First-principles data

## bare monoclinic HfO2(-111), surface Hf atom (bonded to 6 O, and to O of the adsorbate; 1.1 Å below the adsorbate-free surface's top heavy atom; one of 3 alike) beside the adsorbed product of the step Ti(OiPr)4 → Ti(OiPr)3* + OiPr*, coverage 0.76 per nm²
PBEsol ΔSCF on r2SCAN+rVV10 geometries results
remark: its lab check passed, but had no case like this; the product may have lower forms; less sure for a transition metal in a compound
Hf 4f7/2 binding energy shift relative to the substrate peak: -0.04 eV